{"formula": "Ir2 Rh1 Zr3", "sg": "Immm", "xc": "r2SCAN meta-GGA", "electric field gradient (EFG) Vzz at rhodium nuclei [×10²¹ V/m²]": -11.0, "(Vxx − Vyy)/Vzz at the Rh site": 0.07}
{"formula": "Cu1 S1 Sc1 Se2 Sn1", "sg": "Cmcm", "xc": "r2SCAN meta-GGA", "electric field gradient (EFG) Vzz at copper nuclei [×10²¹ V/m²]": 0.36, "(Vxx − Vyy)/Vzz at the Cu site": 0.72, "abs(CQ) for Cu [MHz]": 1.90, "highest Cu NQR frequency [MHz]": 1.03, "electric field gradient (EFG) Vzz at scandium nuclei [×10²¹ V/m²]": -0.99, "(Vxx − Vyy)/Vzz at the Sc site": 0.51}
{"formula": "Ca1 Cd1 P2 Rb2", "sg": "Ibam", "xc": "r²SCAN+rVV10", "electric field gradient (EFG) Vzz at rubidium nuclei [×10²¹ V/m²]": -3.35, "(Vxx − Vyy)/Vzz at the Rb site": 0.40, "abs(CQ) for Rb [MHz]": 10.8, "highest Rb NQR frequency [MHz]": 5.55, "electric field gradient (EFG) Vzz at calcium nuclei [×10²¹ V/m²]": 2.74, "(Vxx − Vyy)/Vzz at the Ca site": 0.07}
{"formula": "KNaAl2Br8", "sg": "R-3", "xc": "r²SCAN+rVV10", "electric field gradient (EFG) Vzz at potassium nuclei [×10²¹ V/m²]": -0.26, "(Vxx − Vyy)/Vzz at the K site": 0.00, "abs(CQ) for K [MHz]": 0.375, "highest K NQR frequency [MHz]": 0.187, "electric field gradient (EFG) Vzz at sodium nuclei [×10²¹ V/m²]": -0.086, "(Vxx − Vyy)/Vzz at the Na site": 0.00}
{"formula": "Cl1 H1 I1 Pa1", "sg": "R3m", "xc": "r²SCAN+rVV10", "electric field gradient (EFG) Vzz at hydrogen nuclei [×10²¹ V/m²]": -0.44, "(Vxx − Vyy)/Vzz at the H site": 0.00, "abs(CQ) for H [MHz]": 0.031, "highest H NQR frequency [MHz]": 0.023, "electric field gradient (EFG) Vzz at iodine nuclei [×10²¹ V/m²]": 6.73, "(Vxx − Vyy)/Vzz at the I site": 0.00}
{"formula": "Ge1 Ni9 Sn2", "sg": "P4/mmm", "xc": "r2SCAN meta-GGA", "electric field gradient (EFG) Vzz at tin nuclei [×10²¹ V/m²]": 1.02, "(Vxx − Vyy)/Vzz at the Sn site": 0.00, "electric field gradient (EFG) Vzz at germanium nuclei [×10²¹ V/m²]": -1.10, "(Vxx − Vyy)/Vzz at the Ge site": 0.00, "abs(CQ) for Ge [MHz]": 5.22, "highest Ge NQR frequency [MHz]": 0.870}
{"formula": "Cu1 S2 Se2 V2", "sg": "F-43m", "xc": "r2SCAN meta-GGA", "electric field gradient (EFG) Vzz at sulfur nuclei [×10²¹ V/m²]": -0.14, "(Vxx − Vyy)/Vzz at the S site": 0.00, "abs(CQ) for S [MHz]": 0.239, "highest S NQR frequency [MHz]": 0.119}
{"formula": "C32H20Br4N6NiS4", "sg": "P-1", "xc": "r²SCAN+rVV10", "electric field gradient (EFG) Vzz at nickel nuclei [×10²¹ V/m²]": -15.0, "(Vxx − Vyy)/Vzz at the Ni site": 0.67, "abs(CQ) for Ni [MHz]": 58.9, "highest Ni NQR frequency [MHz]": 31.6}
{"formula": "PuTiF6", "sg": "P-1", "xc": "r²SCAN+U", "electric field gradient (EFG) Vzz at titanium nuclei [×10²¹ V/m²]": 7.20, "(Vxx − Vyy)/Vzz at the Ti site": 0.35, "abs(CQ) for Ti [MHz]": 43.0, "highest Ti NQR frequency [MHz]": 9.09}
{"formula": "Ga2 Pd2 Sc1", "sg": "Pmmn", "xc": "r2SCAN meta-GGA", "electric field gradient (EFG) Vzz at scandium nuclei [×10²¹ V/m²]": -1.69, "(Vxx − Vyy)/Vzz at the Sc site": 0.74, "abs(CQ) for Sc [MHz]": 9.00, "highest Sc NQR frequency [MHz]": 1.82}
{"formula": "As2 Ba6 Bi1 Cl3", "sg": "C2/m", "xc": "r²SCAN+rVV10", "electric field gradient (EFG) Vzz at bismuth nuclei [×10²¹ V/m²]": 15.4, "(Vxx − Vyy)/Vzz at the Bi site": 0.09, "abs(CQ) for Bi [MHz]": 157, "highest Bi NQR frequency [MHz]": 26.1, "electric field gradient (EFG) Vzz at arsenic nuclei [×10²¹ V/m²]": 3.58, "(Vxx − Vyy)/Vzz at the As site": 0.11}
{"formula": "Ca4 Sr5", "sg": "I4/mmm", "xc": "r2SCAN meta-GGA", "electric field gradient (EFG) Vzz at calcium nuclei [×10²¹ V/m²]": -0.09, "(Vxx − Vyy)/Vzz at the Ca site": 0.84, "abs(CQ) for Ca [MHz]": 0.088, "highest Ca NQR frequency [MHz]": 0.017}
{"formula": "C10H18P2Sn", "sg": "C2/c", "xc": "r²SCAN+rVV10", "electric field gradient (EFG) Vzz at tin nuclei [×10²¹ V/m²]": 0.41, "(Vxx − Vyy)/Vzz at the Sn site": 0.09, "electric field gradient (EFG) Vzz at phosphorus nuclei [×10²¹ V/m²]": -8.74, "(Vxx − Vyy)/Vzz at the P site": 0.29}
{"formula": "Mg4PdGa2", "sg": "Cmmm", "xc": "r2SCAN meta-GGA", "electric field gradient (EFG) Vzz at palladium nuclei [×10²¹ V/m²]": -1.20, "(Vxx − Vyy)/Vzz at the Pd site": 0.52, "abs(CQ) for Pd [MHz]": 19.2, "highest Pd NQR frequency [MHz]": 5.50, "electric field gradient (EFG) Vzz at gallium nuclei [×10²¹ V/m²]": 2.94, "(Vxx − Vyy)/Vzz at the Ga site": 0.85}
{"formula": "YRh4B4", "sg": "P42/nmc", "xc": "r2SCAN meta-GGA", "electric field gradient (EFG) Vzz at yttrium nuclei [×10²¹ V/m²]": -6.31, "(Vxx − Vyy)/Vzz at the Y site": 0.00, "electric field gradient (EFG) Vzz at rhodium nuclei [×10²¹ V/m²]": -2.97, "(Vxx − Vyy)/Vzz at the Rh site": 0.55, "electric field gradient (EFG) Vzz at boron nuclei [×10²¹ V/m²]": -0.42, "(Vxx − Vyy)/Vzz at the B site": 0.51}
{"formula": "Co3 Pd1 Zr8", "sg": "C222", "xc": "r2SCAN meta-GGA", "electric field gradient (EFG) Vzz at palladium nuclei [×10²¹ V/m²]": -7.63, "(Vxx − Vyy)/Vzz at the Pd site": 0.59, "abs(CQ) for Pd [MHz]": 122, "highest Pd NQR frequency [MHz]": 34.5}
{"formula": "wurtzite CuI", "sg": "P63mc", "xc": "r²SCAN+rVV10", "electric field gradient (EFG) Vzz at copper nuclei [×10²¹ V/m²]": -0.146, "(Vxx − Vyy)/Vzz at the Cu site": 0.00, "abs(CQ) for Cu [MHz]": 0.777, "highest Cu NQR frequency [MHz]": 0.388, "electric field gradient (EFG) Vzz at iodine nuclei [×10²¹ V/m²]": 1.87, "(Vxx − Vyy)/Vzz at the I site": 0.00}
{"formula": "O1 Pd2 Y4", "sg": "I4/mmm", "xc": "r2SCAN meta-GGA", "electric field gradient (EFG) Vzz at oxygen nuclei [×10²¹ V/m²]": 2.71, "(Vxx − Vyy)/Vzz at the O site": 0.00, "abs(CQ) for O [MHz]": 1.68, "highest O NQR frequency [MHz]": 0.503}
{"formula": "Ba2 Cu1 Ga5", "sg": "Cmcm", "xc": "r2SCAN meta-GGA", "electric field gradient (EFG) Vzz at copper nuclei [×10²¹ V/m²]": 8.26, "(Vxx − Vyy)/Vzz at the Cu site": 0.58, "abs(CQ) for Cu [MHz]": 44.0, "highest Cu NQR frequency [MHz]": 23.2}
{"formula": "B5 Co1 Nd1 O10", "sg": "P21/c", "xc": "r²SCAN+U", "electric field gradient (EFG) Vzz at cobalt nuclei [×10²¹ V/m²]": 7.52, "(Vxx − Vyy)/Vzz at the Co site": 0.85, "abs(CQ) for Co [MHz]": 76.3, "highest Co NQR frequency [MHz]": 15.1}
{"formula": "Cu2 F6 Rh1", "sg": "Pnnm", "xc": "r²SCAN+U", "electric field gradient (EFG) Vzz at copper nuclei [×10²¹ V/m²]": -11.2, "(Vxx − Vyy)/Vzz at the Cu site": 0.10, "abs(CQ) for Cu [MHz]": 59.3, "highest Cu NQR frequency [MHz]": 29.7, "electric field gradient (EFG) Vzz at rhodium nuclei [×10²¹ V/m²]": 4.36, "(Vxx − Vyy)/Vzz at the Rh site": 0.73}
{"formula": "Bi2 Te1 Ti8", "sg": "C2/m", "xc": "r2SCAN meta-GGA", "electric field gradient (EFG) Vzz at bismuth nuclei [×10²¹ V/m²]": -7.43, "(Vxx − Vyy)/Vzz at the Bi site": 0.69, "abs(CQ) for Bi [MHz]": 75.8, "highest Bi NQR frequency [MHz]": 12.1, "electric field gradient (EFG) Vzz at tellurium nuclei [×10²¹ V/m²]": 14.5, "(Vxx − Vyy)/Vzz at the Te site": 0.40}
{"formula": "Dy2 Ge6 Pd1", "sg": "Cmce", "xc": "r2SCAN meta-GGA", "electric field gradient (EFG) Vzz at palladium nuclei [×10²¹ V/m²]": -4.46, "(Vxx − Vyy)/Vzz at the Pd site": 0.07, "abs(CQ) for Pd [MHz]": 71.2, "highest Pd NQR frequency [MHz]": 21.3}
{"formula": "Ca2 O3 Zn1", "sg": "Cmc21", "xc": "r2SCAN meta-GGA", "electric field gradient (EFG) Vzz at calcium nuclei [×10²¹ V/m²]": -1.56, "(Vxx − Vyy)/Vzz at the Ca site": 0.59, "abs(CQ) for Ca [MHz]": 1.54, "highest Ca NQR frequency [MHz]": 0.318, "electric field gradient (EFG) Vzz at zinc nuclei [×10²¹ V/m²]": 3.41, "(Vxx − Vyy)/Vzz at the Zn site": 0.99}